Computed values

We ran PBEsol on the (110) surface of brannerite O₆Ti₂U (slab thickness = 6.8 Å) and found that its VBM depth below vacuum is 4.0 eV.

When the (110) surface of SrZnSn₂ intermetallic (P2₁/m) (slab thickness = 9.8 Å) is calculated with r2SCAN, the calculated E_g is 0.0 eV.

We ran LDA on the neutral Sc self-interstitial (Scᵢ) in scandium selenide (Sc₂Se₃) (R3̄) (40-atom simulation cell, Sc-rich chemical potentials) (remark: doubtful: it includes the strain energy of another functional's geometry) and found that its ΔE_f is -2.2 eV.

When a (001) film of Ge3Te4 (about 12 Å thick, with S for the outermost Te) is calculated with LDA, the electron work function is 5.3 eV.

We ran r2SCAN on the neutral O self-interstitial (Oᵢ) in titanium oxide (Ti₅O) (C2/c) (supercell size: 36 atoms) and found that its near-Fermi-level density of states (DOS, window half-width ≈ 0.4 eV) is 0.725 states/eV per atom.

We ran PBEsol on Cl substituting for I (3-fold site) in SrI2 (Pbca) (1 in 16) and found that its ΔE_sub is -0.8 eV.

We ran PBEsol on a neutral vacancy on the In sublattice (V_In) (6-fold site) in In₃Au₃PdSn₂ intermetallic (P3m1) (36-atom supercell, elemental reference states) (remark: doubtful) and found that its ΔE_f is 1.2 eV.

When BiC₃Ti₄ (P6₃/mmc) is calculated with HSE06, the formation energy is -0.8 eV per atom.

We ran PET-OMat-S (machine-learned potential) on niobium iron germanide (NbFeGe) (Pnma) and found that its average volume per atom is 14 A^3/atom.

We ran HSE06 on Cd incorporated on the Au sublattice (Cd_Au) in Au₂ZnGa₂ intermetallic (P6₃/mmc) (substitution level 1/12) and found that its near-Fermi-level density of states (DOS, window half-width ≈ 0.4 eV) is 0.307 states/eV per atom.

We ran rev-vdW-DF2 on Sr substituting for Ba in Ba2Pt8As (Cm) (1 in 6) and found that its near-Fermi-level density of states (DOS, window half-width ≈ 0.4 eV) is 0.531 states/eV per atom.

When Sn incorporated on the Bi sublattice (Sn_Bi) in Cs₂LiBi intermetallic (Cmcm) (substitution level 1/8) is calculated with PBEsol, the total magnetic moment per cell is 1 Bohr magnetons and the highest spin magnetic moment among all atomic sites is 0.230 Bohr magnetons.